First-principles data

Task: estimate the DFT (r2SCAN) result for Li4Ca3O2(BO3)2 [C2/m].
Answer: density ρ 2.66 g/cc, formation energy with respect to competing phases 64 meV per atom and E_coh per atom 5.51 eV atom⁻¹

Task: estimate the DFT (PBE) result for potassium nitrate [P-421m].
Answer: density ρ 2.18 g/cc, formation energy with respect to competing phases 26 meV per atom and E_coh per atom 4.09 eV atom⁻¹
As measured, KNO3 (Pnma) has a cohesive energy of 1804.1 kJ/mol (298 K). As measured, KNO3 (saltpeter, Pnma) has a density of 2.11 g/cm³ (283.8 K).

Q: What does DFT (r2SCAN) give for SrZnBi2 [I4/mmm]?
A: The density ρ is 7.90 g/cc, the formation energy with respect to competing phases is 13 meV per atom, the E_coh per atom is 2.49 eV atom⁻¹ and the DOS at E_F is 0.16 per eV per atom.

Q: What does DFT (r2SCAN) give for uranium sesquioxide [P-3m1]?
A: The density ρ is 11.50 g/cc, the E_coh per atom is 7.05 eV atom⁻¹ and the DOS at E_F is 0.037 per eV per atom.

Q: What does DFT (r2SCAN) give for TlCrS2 [R3m]?
A: The density ρ is 6.42 g/cc, the formation energy with respect to competing phases is 10 meV per atom and the E_coh per atom is 3.71 eV atom⁻¹.

Q: What does DFT (r2SCAN) give for dicobalt phosphide [P4/nmm]?
A: The density ρ is 7.61 g/cc, the formation energy with respect to competing phases is 99 meV per atom, the E_coh per atom is 4.64 eV atom⁻¹ and the DOS at E_F is 0.35 per eV per atom.
Experimentally, Co2P (Pnma) has a density of 7.55 g/cm³ (X-ray).

Task: estimate the DFT (r2SCAN) result for Ho4OsCu3 [Im-3m].
Answer: density ρ 10.92 g/cc, formation energy with respect to competing phases 27 meV per atom and DOS at E_F 0.70 per eV per atom

Task: estimate the DFT (r2SCAN) result for TaCoSi [Cmcm] (no spin).
Answer: density ρ 11.67 g/cc, E_coh per atom 6.36 eV atom⁻¹ and DOS at E_F 0.47 per eV per atom

Q: What does DFT (r2SCAN) give for Re7CoN2 [Pmm2]?
A: The density ρ is 18.67 g/cc, the formation energy with respect to competing phases is 79 meV per atom, the E_coh per atom is 6.71 eV atom⁻¹ and the DOS at E_F is 0.52 per eV per atom.

Q: What does DFT (r2SCAN) give for ThNi4Hg [F-43m]?
A: The density ρ is 12.35 g/cc, the E_coh per atom is 4.49 eV atom⁻¹ and the DOS at E_F is 0.418 per eV per atom.

Q: What does DFT (r2SCAN) give for NH4NiF3 [I4/mcm]?
A: The density ρ is 3.34 g/cc, the formation energy with respect to competing phases is -13 meV per atom and the E_coh per atom is 3.77 eV atom⁻¹.

Q: What does DFT (r2SCAN) give for CsSc2AsS2 [P-3m1]?
A: The density ρ is 4.14 g/cc, the formation energy with respect to competing phases is 8 meV per atom and the E_coh per atom is 4.76 eV atom⁻¹.

Task: estimate the DFT (PBE) result for YIr3 [Pm-3m].
Answer: density ρ 16.59 g/cc, E_coh per atom 6.94 eV atom⁻¹ and DOS at E_F 1.13 per eV per atom

Task: estimate the DFT (r2SCAN) result for CsTiF4 [Cmcm].
Answer: density ρ 3.78 g/cc, formation energy with respect to competing phases 19 meV per atom and E_coh per atom 4.99 eV atom⁻¹

Task: estimate the r2SCAN+D4 result for silicon diiodide [P-1].
Answer: density ρ 3.87 g/cc and formation energy with respect to competing phases 61 meV per atom

Task: estimate the DFT (r2SCAN) result for Li2FePdO4 [I-4m2].
Answer: density ρ 5.40 g/cc, formation energy with respect to competing phases 75 meV per atom, E_coh per atom 4.42 eV atom⁻¹ and DOS at E_F 0.09 per eV per atom

Task: estimate the DFT (r2SCAN) result for AuP [Cmcm].
Answer: density ρ 8.29 g/cc, formation energy with respect to competing phases 30 meV per atom and E_coh per atom 3.53 eV atom⁻¹

Task: estimate the r2SCAN+U result for brownmillerite Ca2MnGaO5 [Ima2].
Answer: density ρ 4.29 g/cc, formation energy with respect to competing phases -4 meV per atom and DOS at E_F 0.06 per eV per atom

Q: What does r2SCAN+rVV10 give for barium tellurite [R3c]?
A: The density ρ is 6.02 g/cc and the E_coh per atom is 4.77 eV atom⁻¹.

Q: What does DFT (r2SCAN) give for potassium germanide [C2/c]?
A: The density ρ is 2.85 g/cc, the formation energy with respect to competing phases is 6 meV per atom and the E_coh per atom is 2.65 eV atom⁻¹.
In experiments on KGe (cubic, P-43n), the density is 2.78 g/cm³.

Q: What does DFT (r2SCAN) give for CsZn4P3 [P4/mmm]?
A: The density ρ is 4.72 g/cc, the formation energy with respect to competing phases is -46 meV per atom and the E_coh per atom is 2.51 eV atom⁻¹.

Q: What does r2SCAN+rVV10 give for Ca7SiSb2O2 [I4/mmm]?
A: The density ρ is 3.48 g/cc, the formation energy with respect to competing phases is -2 meV per atom and the E_coh per atom is 4.43 eV atom⁻¹.

Q: What does DFT (PBE) give for sodium metaborate [I-42d]?
A: The density ρ is 3.14 g/cc, the formation energy with respect to competing phases is 103 meV per atom and the E_coh per atom is 5.55 eV atom⁻¹.
Experimentally, NaBO2 (hexagonal, R-3c) has a density of 2.46 g/cm³ (293 K).

Task: estimate the r2SCAN+rVV10 result for indium(I) bromide [P-3m1].
Answer: density ρ 4.92 g/cc, formation energy with respect to competing phases 111 meV per atom and E_coh per atom 2.69 eV atom⁻¹
Experiment gives InBr (orthorhombic, Cmcm) a density of 4.96 g/cm³.

Task: estimate the DFT (PBE) result for ferric arsenate [P3121].
Answer: density ρ 3.36 g/cc, formation energy with respect to competing phases -47 meV per atom and E_coh per atom 4.60 eV atom⁻¹
In experiments on FeAsO4 (monoclinic, P21/c), the density is 4.32 g/cm³ (single crystal, specific gravity).

Q: What does r2SCAN+D4 give for NH2Se2Br2 [P-1]?
A: The density ρ is 3.57 g/cc.

Task: estimate the DFT (r2SCAN) result for TiCoBe2Ge [I4/mmm].
Answer: density ρ 5.71 g/cc, formation energy with respect to competing phases 67 meV per atom, E_coh per atom 4.52 eV atom⁻¹ and DOS at E_F 0.25 per eV per atom

Q: What does r2SCAN+rVV10 give for BaCu3O4 [Cmmm]?
A: The density ρ is 5.55 g/cc, the formation energy with respect to competing phases is 20 meV per atom and the E_coh per atom is 4.58 eV atom⁻¹.

Q: What does r2SCAN+rVV10 give for RbSnVSe4 [P21]?
A: The density ρ is 4.47 g/cc, the formation energy with respect to competing phases is 75 meV per atom and the E_coh per atom is 3.71 eV atom⁻¹.

Task: estimate the r2SCAN+U result for NaCoO2 [I-42d].
Answer: density ρ 3.79 g/cc and formation energy with respect to competing phases 134 meV per atom

Q: What does r2SCAN+rVV10 give for RbCu2I2Br [Cmcm]?
A: The density ρ is 4.76 g/cc, the formation energy with respect to competing phases is 43 meV per atom and the E_coh per atom is 2.99 eV atom⁻¹.

Task: estimate the DFT (r2SCAN) result for LaCuOS [P4/nmm].
Answer: density ρ 6.15 g/cc, formation energy with respect to competing phases -21 meV per atom and E_coh per atom 5.67 eV atom⁻¹
Experiment gives LaCuOS (P4/nmm) a density of 6.14 g/cm³ (measured density).